Relaxed structures from a DFT study of Se on As's site at the As core of the 90° Shockley partial in GaAs (F-43m)

They can include metastable forms and reference structures, such as a clean host or a free molecule. Learned potentials proposed many of the starting structures, and made any amorphous part.

The defect in the dipole's cell (As287Ga288Se, charge -1), relaxed in r2SCAN:
576
Lattice="19.6274 -19.6999 0.0151 21.968 19.6999 -0.0305 0 0 16.0337" pbc="T T T"
As 22.622 -13.538 0.008
Ga 17.997 -12.712 0.009
As 10.974 -10.266 0.015
As 17.966 -10.253 0.008
As 24.876 -10.233 0.006
Ga 20.285 -9.436 0.01
As 20.316 -6.98 0.014
As 27.198 -6.988 0.016
Ga 22.629 -6.153 0.015
Ga 29.495 -6.191 0.033
Ga 8.595 -6.118 0.014
Ga 15.698 -6.144 0.003
As 8.503 -3.66 0.015
As 15.825 -3.687 0.001
As 22.743 -3.701 0.018
As 29.556 -3.747 0.027
Ga 3.813 -2.866 0.008
Ga 18.184 -2.872 0.01
Ga 25.052 -2.857 0.016
As 18.517 -0.428 0.011
As 25.293 -0.416 0.041
Ga 1.116 0.416 0.013
Ga 20.836 0.419 0.002
As 28.121 2.816 0.014
As 35.441 2.821 -0.012
As 21.136 2.867 0.009
As 14.355 3 -0.004
Ga 16.639 3.746 0.007
Ga 23.471 3.699 0.011
As 30.588 6.065 0.013
As 16.711 6.181 0.008
As 23.581 6.158 0.005
Ga 32.921 6.937 -0.013
Ga 19.005 6.987 0.002
Ga 25.912 6.974 0.009
As 12.132 9.42 -0.014
As 19.025 9.434 -0.001
As 25.946 9.436 -0.002
Ga 14.432 10.206 0.019
Ga 21.323 10.262 -0.008
Ga 28.274 10.255 0.003
As 21.284 12.717 -0.019
As 28.247 12.721 -0.012
Ga 16.692 13.467 -0.02
Ga 23.586 13.542 -0.019
As 3.455 -0.415 0.073
Ga 7.908 0.399 0.057
Ga 30.538 3.557 0.055
As 14.409 12.643 0.052
Ga 31.856 -2.993 0.169
Ga 13.881 0.618 0.276
As 32.374 -0.608 0.602
Ga 11.638 0.61 1.308
As 34.679 -0.605 1.709
Ga 12.176 -6.053 1.943
As 12.238 -3.57 1.854
As 10.965 2.933 1.899
Ga 8.702 7.014 1.95
As 16.983 -16.817 1.999
Ga 19.285 -15.985 2.009
As 19.169 -13.532 2.01
As 26.044 -13.504 1.991
Ga 14.462 -12.752 2.009
Ga 21.474 -12.714 2.011
As 14.461 -10.268 2.006
As 21.438 -10.259 2.011
As 28.305 -10.255 1.995
Ga 30.614 -9.503 2.004
Ga 9.814 -9.396 2.023
Ga 16.795 -9.437 2.015
Ga 23.738 -9.429 2.014
As 30.607 -7.079 2.011
As 16.833 -6.969 2.023
As 23.765 -6.979 2.015
As 9.827 -6.902 2.013
Ga 19.169 -6.156 2.021
Ga 26.068 -6.162 2.015
As 5.027 -3.67 2.02
As 19.292 -3.698 2.031
As 26.158 -3.711 2.012
Ga 35.1 -3.012 1.978
Ga 21.625 -2.861 2.024
Ga 28.46 -2.902 2.024
Ga 14.68 -2.811 1.986
As 21.88 -0.41 2.044
As 28.69 -0.449 1.957
Ga 17.49 0.406 2.044
Ga 24.202 0.437 2.027
Ga 39.303 0.432 1.963
As 4.237 2.872 1.997
As 17.712 2.862 2.012
As 24.611 2.875 2.021
Ga 34.139 3.56 1.987
Ga 20.016 3.693 2.017
Ga 26.992 3.678 2.019
Ga 6.49 3.755 1.961
Ga 13.208 3.821 1.973
As 20.128 6.149 2.008
As 27.076 6.146 2.016
As 34.092 6.065 1.984
As 13.267 6.241 2.003
Ga 29.432 6.928 2.024
Ga 15.575 6.98 2.011
Ga 22.437 6.983 2.009
As 15.583 9.415 2.018
As 22.473 9.442 2
As 29.462 9.421 2.005
Ga 17.873 10.238 2.003
Ga 24.788 10.27 2.001
As 17.837 12.684 1.994
As 24.763 12.731 1.99
Ga 20.122 13.521 1.987
Ga 27.081 13.568 1.995
As 20.014 15.973 1.969
Ga 22.292 16.814 1.971
As 21.981 19.272 1.98
Ga 32.892 -6.292 2.094
Ga 7.347 -2.791 2.061
As 15.2 -0.401 2.067
Ga 4.652 0.424 2.063
As 31.688 2.751 2.106
As 32.853 -3.866 2.185
As 7.035 -0.337 2.203
Ga 30.968 0.376 2.35
As 11.749 -0.361 3.636
Ga 35.717 0.408 3.82
Ga 11.189 -2.751 3.915
As 38.101 -0.429 3.893
Ga 9.854 3.803 3.928
As 9.844 6.235 3.946
As 20.44 -16.824 4.012
Ga 22.73 -15.994 4.019
As 15.674 -13.545 4.008
As 22.618 -13.543 4.015
Ga 17.996 -12.72 4.012
Ga 24.908 -12.72 4.011
As 10.978 -10.267 4.021
As 17.969 -10.26 4.014
As 24.864 -10.274 4.013
Ga 27.158 -9.474 4.004
Ga 13.3 -9.392 4.003
Ga 20.288 -9.441 4.015
As 20.325 -6.984 4.018
As 27.156 -7.042 4.014
As 13.32 -6.902 3.984
Ga 29.463 -6.326 4.012
Ga 22.637 -6.151 4.018
Ga 15.676 -6.112 4.026
Ga 8.673 -6.004 4.023
As 29.453 -3.915 4.003
As 36.241 -3.764 3.996
As 22.756 -3.698 4.021
As 15.771 -3.646 4.04
As 8.699 -3.495 4.029
Ga 3.789 -2.878 4.013
Ga 18.153 -2.853 4.036
Ga 25.069 -2.867 4.016
As 3.452 -0.422 4.016
As 25.323 -0.416 4.016
Ga 1.138 0.422 3.992
Ga 27.636 0.392 3.954
As 28.136 2.824 4.041
As 14.279 2.871 3.963
As 21.141 2.871 4.026
As 35.415 2.851 3.97
As 7.571 3 3.991
Ga 16.578 3.676 4.009
Ga 23.474 3.709 4.022
Ga 37.75 3.696 3.964
As 16.682 6.129 4.011
As 23.59 6.17 4.015
Ga 32.934 6.937 3.998
Ga 12.135 7.019 4.007
Ga 18.981 6.956 4.01
Ga 25.923 6.992 4.014
As 12.129 9.445 4.011
As 19.013 9.409 4.003
As 25.968 9.462 4.005
Ga 14.441 10.192 4.027
Ga 21.311 10.247 4.003
Ga 28.302 10.297 4.002
As 21.276 12.702 3.992
As 28.307 12.783 3.993
Ga 16.691 13.486 4
Ga 23.577 13.531 3.991
As 23.462 15.985 3.978
Ga 18.857 16.819 3.96
As 18.481 -0.408 4.106
Ga 14.046 0.396 4.055
Ga 20.815 0.423 4.074
Ga 30.562 3.596 4.107
As 30.591 6.088 4.058
As 14.427 12.619 4.052
Ga 31.669 -3.041 4.189
Ga 8.07 0.611 4.29
As 31.145 -0.64 4.684
Ga 10.307 0.601 5.332
As 28.881 -0.61 5.804
As 34.818 -0.474 5.867
Ga 39.258 0.419 5.915
As 10.937 2.926 5.91
As 16.959 -16.825 6.004
Ga 19.27 -15.997 6.014
As 19.16 -13.541 6.019
As 26.042 -13.501 6.029
Ga 14.505 -12.705 6.013
Ga 21.468 -12.722 6.021
As 21.431 -10.265 6.022
As 28.308 -10.256 6.007
As 14.484 -10.236 6.003
Ga 30.61 -9.479 6.032
Ga 9.816 -9.396 6.024
Ga 16.815 -9.424 6.017
Ga 23.732 -9.439 6.016
As 30.605 -7.05 6.037
As 16.854 -6.964 6.015
As 23.757 -6.989 6.023
As 9.826 -6.904 6.026
Ga 19.188 -6.151 6.023
Ga 26.061 -6.191 6.018
Ga 12.172 -6.054 6.008
As 5.002 -3.701 6.01
As 19.319 -3.697 6.025
As 26.133 -3.746 6.027
As 12.224 -3.567 6.008
Ga 28.433 -3.009 5.991
Ga 21.657 -2.861 6.032
Ga 35.086 -2.937 5.98
Ga 7.307 -2.812 6.012
As 21.975 -0.414 6.046
Ga 24.298 0.436 6.041
As 4.232 2.878 6.012
As 17.688 2.862 6.025
As 24.616 2.882 6.03
Ga 13.227 3.716 5.977
Ga 20.006 3.687 6.024
Ga 26.979 3.69 6.023
Ga 34.232 3.68 6.015
Ga 6.496 3.758 6.021
As 20.12 6.146 6.019
As 34.154 6.147 5.999
As 13.253 6.166 5.997
As 27.076 6.155 6.022
Ga 15.556 6.948 6.014
Ga 8.707 7.005 5.968
Ga 22.432 6.977 6.017
Ga 29.42 6.969 6.036
As 15.58 9.386 6.022
As 22.469 9.435 6.009
As 29.455 9.448 6.014
Ga 17.871 10.219 6.004
Ga 24.784 10.258 6.008
As 17.844 12.665 5.991
As 24.753 12.716 5.996
Ga 20.121 13.528 5.991
Ga 27.069 13.544 5.992
As 20.013 15.985 5.97
Ga 22.293 16.826 5.979
As 21.984 19.286 5.959
Ga 32.905 -6.294 6.063
As 32.877 -3.866 6.108
Ga 14.634 -2.782 6.066
As 6.752 -0.402 6.095
Ga 4.474 0.415 6.054
Ga 17.301 0.418 6.099
As 31.908 2.813 6.112
As 14.911 -0.331 6.212
Ga 32.573 0.422 6.336
As 10.197 -0.387 7.64
Ga 10.812 -2.775 7.915
Ga 35.932 0.377 7.861
Ga 9.868 3.774 7.93
As 20.43 -16.825 8.022
Ga 22.72 -15.995 8.026
As 15.679 -13.533 8.021
As 22.622 -13.537 8.025
Ga 18 -12.71 8.026
Ga 24.904 -12.676 8.02
As 10.981 -10.253 8.032
As 17.971 -10.249 8.026
As 24.878 -10.232 8.022
Ga 13.314 -9.416 8.012
Ga 20.291 -9.431 8.027
Ga 27.181 -9.432 8.01
As 20.329 -6.972 8.032
As 27.202 -6.985 8.023
As 13.355 -6.943 7.991
Ga 29.504 -6.197 8.033
Ga 8.595 -6.118 8.031
Ga 15.703 -6.139 8.022
Ga 22.647 -6.145 8.031
As 36.241 -3.798 7.966
As 8.502 -3.66 8.033
As 15.831 -3.683 8.02
As 22.779 -3.686 8.041
As 29.577 -3.744 8.034
Ga 3.812 -2.866 8.026
Ga 18.192 -2.867 8.032
Ga 25.105 -2.853 8.038
As 18.531 -0.423 8.035
As 25.509 -0.415 7.98
As 38.235 -0.437 7.95
Ga 1.111 0.416 8.032
Ga 20.858 0.42 8.035
Ga 27.912 0.403 7.988
As 28.189 2.85 8.003
As 35.445 2.819 8
As 7.626 2.881 8.001
As 21.14 2.87 8.03
As 14.353 3.002 8.015
Ga 23.475 3.703 8.034
Ga 37.752 3.706 7.992
Ga 16.636 3.751 8.027
As 30.601 6.106 8.029
As 9.837 6.209 7.967
As 16.708 6.185 8.026
As 23.583 6.16 8.025
Ga 12.134 6.987 8
Ga 19.001 6.991 8.021
Ga 25.916 6.97 8.029
Ga 32.939 6.955 8.006
As 12.129 9.42 8.012
As 19.023 9.438 8.016
As 25.948 9.433 8.017
Ga 14.438 10.182 8.024
Ga 21.321 10.265 8.011
Ga 28.274 10.257 8.022
As 14.421 12.611 8.04
As 21.282 12.72 7.999
As 28.247 12.722 8.006
Ga 16.696 13.462 7.988
Ga 23.585 13.545 8
As 23.476 15.999 7.987
Ga 18.859 16.799 7.975
As 3.452 -0.414 8.092
Ga 7.907 0.398 8.076
Ga 30.594 3.619 8.071
Ga 31.891 -3.013 8.157
Ga 13.874 0.621 8.297
As 32.462 -0.631 8.573
Ga 11.634 0.612 9.328
As 34.719 -0.627 9.728
As 12.238 -3.568 9.871
As 10.963 2.934 9.918
As 16.979 -16.818 10.018
Ga 19.282 -15.985 10.027
As 19.17 -13.531 10.028
As 26.044 -13.501 10.009
Ga 14.472 -12.742 10.027
Ga 21.476 -12.71 10.028
As 14.469 -10.26 10.024
As 21.444 -10.254 10.029
As 28.302 -10.25 10.013
Ga 30.608 -9.496 10.03
Ga 9.817 -9.393 10.042
Ga 16.802 -9.43 10.032
Ga 23.746 -9.422 10.03
As 30.607 -7.059 10.03
As 16.844 -6.962 10.04
As 23.779 -6.968 10.034
As 9.828 -6.9 10.03
Ga 26.085 -6.153 10.023
Ga 12.177 -6.051 9.96
Ga 19.181 -6.148 10.038
As 5.026 -3.67 10.039
As 19.313 -3.689 10.046
Ga 35.127 -3.037 9.985
Ga 21.653 -2.851 10.041
Ga 14.68 -2.809 10.001
Ga 28.484 -2.847 9.997
As 21.988 -0.406 10.033
Ga 24.361 0.421 10.015
Ga 39.279 0.428 9.976
As 4.236 2.874 10.015
As 17.712 2.867 10.029
As 24.644 2.871 10.027
Ga 34.155 3.578 10.004
Ga 20.016 3.698 10.034
Ga 27.025 3.654 10.048
Ga 6.489 3.757 9.979
Ga 13.206 3.821 9.992
As 27.092 6.13 10.026
As 34.107 6.079 10.001
As 13.267 6.241 10.023
As 20.126 6.154 10.025
Ga 8.701 7.016 9.968
Ga 15.574 6.981 10.03
Ga 22.436 6.985 10.028
As 15.582 9.415 10.037
As 22.472 9.444 10.018
As 29.464 9.426 10.024
Ga 17.872 10.239 10.02
Ga 24.788 10.27 10.018
As 17.834 12.686 10.009
As 24.762 12.731 10.008
Ga 20.118 13.525 10.003
Ga 27.08 13.568 10.013
As 20.007 15.976 9.985
Ga 22.286 16.817 9.988
As 21.965 19.274 9.994
Ga 32.92 -6.356 10.084
As 32.898 -3.95 10.133
As 26.197 -3.698 10.055
Ga 7.345 -2.792 10.079
As 15.2 -0.399 10.082
As 28.86 -0.423 10.065
Ga 4.65 0.424 10.081
Ga 17.489 0.41 10.059
As 31.724 2.8 10.107
Ga 29.44 6.935 10.05
As 7.032 -0.337 10.221
Ga 31.209 0.398 10.346
As 11.748 -0.362 11.654
Ga 11.188 -2.752 11.931
As 38.089 -0.43 11.918
Ga 35.696 0.399 11.868
Ga 9.854 3.805 11.946
As 20.44 -16.821 12.03
Ga 22.731 -15.99 12.036
As 15.673 -13.548 12.026
As 22.622 -13.536 12.032
Ga 17.995 -12.72 12.03
Ga 24.913 -12.709 12.028
As 10.981 -10.266 12.038
As 17.972 -10.259 12.031
As 24.874 -10.257 12.032
Ga 27.171 -9.453 12.024
Ga 13.302 -9.39 12.019
Ga 20.291 -9.437 12.033
As 20.334 -6.979 12.035
As 27.162 -7.006 12.04
As 13.322 -6.9 12
Ga 29.475 -6.323 12.045
Ga 15.678 -6.11 12.041
Ga 22.648 -6.142 12.038
Ga 8.673 -6.004 12.041
As 36.236 -3.769 12.026
As 22.776 -3.69 12.039
As 8.698 -3.496 12.046
Ga 3.785 -2.877 12.03
Ga 18.156 -2.85 12.043
As 3.445 -0.421 12.032
As 25.417 -0.407 12.048
Ga 1.128 0.422 12.007
As 35.406 2.846 11.995
As 14.28 2.87 11.979
As 21.151 2.87 12.032
As 7.571 3.001 12.008
Ga 16.577 3.68 12.026
Ga 23.489 3.697 12.033
Ga 37.741 3.69 11.986
As 16.681 6.135 12.032
As 9.844 6.237 11.964
As 23.596 6.161 12.025
Ga 32.937 6.937 12.017
Ga 12.134 7.021 12.024
Ga 18.981 6.959 12.028
Ga 25.929 6.982 12.025
As 12.13 9.449 12.03
As 19.011 9.412 12.021
As 25.97 9.454 12.017
Ga 21.309 10.249 12.021
Ga 28.302 10.295 12.021
As 21.272 12.705 12.009
As 28.307 12.781 12.011
Ga 16.693 13.485 12.02
Ga 23.573 13.532 12.008
As 23.457 15.986 11.995
Ga 18.851 16.82 11.981
Se 29.527 -3.823 12.066
As 15.774 -3.644 12.052
Ga 31.922 -2.96 12.12
Ga 25.09 -2.842 12.055
As 18.506 -0.407 12.101
Ga 14.046 0.395 12.069
Ga 20.853 0.419 12.052
As 28.159 2.818 12.073
Ga 30.572 3.588 12.131
As 30.599 6.084 12.076
Ga 14.444 10.19 12.051
As 14.429 12.616 12.078
Ga 27.779 0.356 12.152
Ga 8.071 0.611 12.307
As 31.404 -0.683 12.455
Ga 10.307 0.602 13.348
As 34.854 -0.475 13.949
Ga 39.251 0.416 13.939
As 10.938 2.926 13.926
As 16.956 -16.827 14.024
Ga 19.267 -15.997 14.032
As 19.161 -13.54 14.037
As 26.044 -13.498 14.046
Ga 14.497 -12.714 14.03
Ga 21.469 -12.719 14.038
As 21.435 -10.261 14.039
As 14.48 -10.243 14.02
As 28.309 -10.25 14.026
Ga 30.609 -9.468 14.045
Ga 9.815 -9.399 14.042
Ga 16.811 -9.428 14.032
Ga 23.737 -9.429 14.035
As 16.85 -6.968 14.03
As 23.765 -6.977 14.044
As 9.826 -6.906 14.042
Ga 19.184 -6.154 14.036
Ga 12.172 -6.055 14.024
As 5.001 -3.701 14.025
As 19.311 -3.7 14.034
As 12.225 -3.568 14.023
Ga 21.645 -2.863 14.039
Ga 35.091 -2.934 14.02
Ga 7.306 -2.812 14.028
As 21.958 -0.417 14.043
Ga 24.277 0.429 14.037
As 4.233 2.879 14.028
As 17.691 2.861 14.036
As 24.619 2.876 14.043
Ga 13.228 3.714 13.992
Ga 20.01 3.682 14.032
Ga 34.204 3.661 14.038
Ga 6.496 3.76 14.037
As 20.123 6.143 14.031
As 34.145 6.132 14.018
As 13.255 6.165 14.011
As 27.074 6.156 14.038
Ga 8.708 7.009 13.984
Ga 15.556 6.955 14.037
Ga 22.436 6.971 14.028
As 22.47 9.431 14.022
As 29.457 9.44 14.032
Ga 17.871 10.221 14.025
Ga 24.785 10.254 14.02
As 17.84 12.667 14.015
As 24.752 12.714 14.01
Ga 20.118 13.53 14.01
Ga 27.068 13.544 14.008
As 20.007 15.987 13.992
Ga 22.289 16.827 13.997
As 21.98 19.286 13.978
As 30.611 -7.029 14.067
Ga 32.916 -6.279 14.091
Ga 26.069 -6.164 14.057
As 32.871 -3.857 14.15
As 26.17 -3.719 14.052
Ga 14.635 -2.783 14.079
Ga 28.412 -2.772 14.135
As 6.752 -0.402 14.11
As 28.967 -0.435 14.119
Ga 4.473 0.415 14.068
Ga 17.312 0.416 14.098
As 31.888 2.768 14.131
Ga 26.987 3.691 14.051
Ga 29.421 6.958 14.055
As 15.577 9.396 14.052
As 14.919 -0.332 14.221
Ga 32.564 0.365 14.281
As 10.198 -0.387 15.655
Ga 10.813 -2.776 15.93
Ga 27.624 0.367 15.946
Ga 35.955 0.39 15.912
Ga 9.87 3.774 15.945
As 20.431 -16.825 16.038
Ga 22.721 -15.995 16.042
As 15.676 -13.534 16.038
Ga 24.903 -12.676 16.037
Ga 13.306 -9.425 16.028
Ga 27.179 -9.433 16.031
As 13.35 -6.949 16.007
As 36.235 -3.794 16.006
As 38.248 -0.437 15.988
As 7.627 2.881 16.017
Ga 37.747 3.708 16.011
As 9.839 6.209 15.982
Ga 12.136 6.987 16.01
As 23.477 15.998 16.001
Ga 18.855 16.799 16.002
